Simulation summary

Formula  Theory  Remark  Result
PbF2(110) (Fm-3m) deposited on GaAs(110) (F-43m)  r2SCAN+rVV10 with HSE06 band edges  -  valence band step from GaAs to PbF2 -3.35 eV; conduction band step from GaAs to PbF2 0.776 eV
GaP(111)B (F-43m) deposited on Sb2Te3(0001) (R-3m), lattice match 2  r2SCAN+rVV10 with HSE06 band edges  -  valence band step from Sb2Te3 to GaP 0.258 eV; conduction band step from Sb2Te3 to GaP 2.26 eV
Er2O2Se(01-11) (P-3m1) deposited on CsN3(112) (I4/mcm)  r2SCAN+rVV10 with HSE06 band edges  4f levels left out  valence band step from CsN3 to Er2O2Se 2.04 eV; conduction band step from CsN3 to Er2O2Se -0.393 eV
P-6m2 GaSe(0001) on R-3m NaScO2(0001)  r2SCAN+rVV10 with HSE06 band edges  -  valence band step from NaScO2 to GaSe -0.826 eV; conduction band step from NaScO2 to GaSe -4.83 eV
SnSe(010) (Cmcm) deposited on BaTiO3(110) (P4mm), lattice match 2  r2SCAN+rVV10 with HSE06 band edges  -  valence band step from BaTiO3 to SnSe 3.17 eV; conduction band step from BaTiO3 to SnSe 0.377 eV
SnF3(100) (Fm-3m) deposited on YCuS2(100) (Pnma)  r2SCAN+rVV10 with HSE06 band edges  -  valence band step from YCuS2 to SnF3 -1.84 eV; conduction band step from YCuS2 to SnF3 -0.523 eV
Bi2Se3(0001) (R-3m) deposited on CsS(101) (Immm)  r2SCAN+rVV10 with HSE06 band edges  -  valence band step from CsS to Bi2Se3 -0.646 eV; conduction band step from CsS to Bi2Se3 -3.13 eV
Li3NbO4(110) (I-43m) deposited on TiO2(101) (P4_2/mnm)  r2SCAN+rVV10 with HSE06 band edges  -  valence band step from TiO2 to Li3NbO4 -0.631 eV; conduction band step from TiO2 to Li3NbO4 1.48 eV
P-3m1 CaI2(0001) on F-43m GaAs(111)A, fit 3  r2SCAN+rVV10 with HSE06 band edges  -  valence band step from GaAs to CaI2 -2.54 eV; conduction band step from GaAs to CaI2 0.433 eV
LiCoO2(10-14) (R-3m) deposited on AlInP2(100) (P-4m2) [zincblende (110)], lattice match 3  r2SCAN+rVV10 with HSE06 band edges  -  valence band step from AlInP2 to LiCoO2 -1.15 eV; conduction band step from AlInP2 to LiCoO2 0.917 eV
Ge2ON2(110) (Cmc2_1) deposited on Si(110) (Fd-3m)  r2SCAN+rVV10 with HSE06 band edges  -  valence band step from Si to Ge2ON2 -2.51 eV; conduction band step from Si to Ge2ON2 0.832 eV
AlF3(10-14) (R-3c) deposited on PbTiO3(110) (Pm-3m)  r2SCAN+rVV10 with HSE06 band edges  -  valence band step from PbTiO3 to AlF3 -3.83 eV; conduction band step from PbTiO3 to AlF3 4.21 eV